compound, space group, case, method, remark, result
Mg2Y3Sc, P4/mmm, -, GGA-PBEsol, -, E_form 0.0 eV atom⁻¹
MAX-phase Zr2InN, -, uniaxial strain ε = +0.75% along [0001], r²SCAN, -, ⟨ε⊥⟩ -0.218 %
Cs4BaSr3Bi4, I-42m, -, PBE0+SOC, -, bulk elastic modulus 13 GPa
Mg4ZnS2Se3, Imm2, -, DD-r2SCANH, -, calculated energy band gap 4.5 eV
CsSrH2F, P4/mmm, +1% isotropic strain within the (001) plane, r²SCAN, -, perpendicular strain ε⊥ along the (001) normal -0.263 %
NbMo2C, Cmcm, -, GGA-PBEsol, -, Debye temperature from elastic constants 508.6 K
cubic BAs, F-43m, +1% biaxial strain in the (110) plane, GGA-PBEsol, -, strain energy 2.938 meV per atom; half-trace of the in-plane stress tensor (compression negative) 3.456 GPa
YTi2Mn3, P4/mmm, -, r²SCAN, doubtful, V/N 18 Å3/atom